Computed values

Within BLYP+D3, ZnTe (zinc telluride) (biaxial ε∥ = -1.2%, (001) plane) is found to have a minimum optical phonon frequency ω_min at the Γ point (imaginary modes negative) of 182.2 cm⁻¹.
Within DFT (PBEsol), TaNbO4 in Cmmm is found to have a ΔHf of -2.67 eV/atom.
Within PET-MAD-S 1.6 (machine-learned potential), rhombohedral ordered Sc0.5In0.5N in R-3m, rhombohedral is found to have a B0 of 198 GPa.
tetragonal Ni2NCl in P-4m2, tetragonal was studied in PET-OMat-S (machine-learned potential), where its isotropic shear modulus μ (Hill approximation) equals 14.91 GPa, its Young's modulus (Voigt–Reuss–Hill average) equals 42.05 GPa, its VRH Poisson's ratio equals 0.411, its isotropic aggregate VP equals 4.353 km/s, its shear sound speed (polycrystalline) equals 1.696 km/s and its Debye temperature from elastic constants equals 241.2 K.
Within DFT (PBEsol), monoclinic ScGa2Al3N6 in Cm, monoclinic is found to have a volume per atom of 11.4 Å³ per atom.
Within MACE-MPA-0 (machine-learned potential), trigonal Au2CuSn3 in P-3m1, trigonal is found to have a volume per atom of 22.3 Å³ per atom.
monoclinic MoFeAl6 in C2/m, monoclinic (+2.4% equibiaxial strain in (100), other strain components zero) was studied in DFT (PBEsol), where its average distance from each atom to its closest neighbor equals 2.696 Å, its minimum first-shell distance around Mo equals 2.749 Å and its maximum first-shell Mo–neighbour separation r_max equals 2.866 Å.
Within DFT-LDA, 1T-hafnium(IV) selenide in P-3m1, trigonal is found to have a volume per atom of 23.3 Å³ per atom.
Within DFT (PBEsol), a sheet of ordered GaTe0.5Se0.5 (remark: doubtful) is found to have an E_vac − E_VBM of 5.11 eV.
Within HSE06@PBE, rhombohedral Sn2S3O12 in R-3, rhombohedral (biaxial ε∥ = -1%, (0001) plane) is found to have a calculated energy gap of 4.23 eV.
Within r2SCAN+rVV10, orthorhombic ordered Ta0.5Nb0.5WS4 in Pmm2, orthorhombic is found to have a density of states N(E) averaged over approximately EF ± 0.4 eV of 0.388 states/eV per atom.
Within DFT (PBE), a sheet of Sn2Ge2Se5S3 (+1.2% biaxial strain in its plane) (remark: doubtful) is found to have an E_vac − E_VBM of 5.97 eV.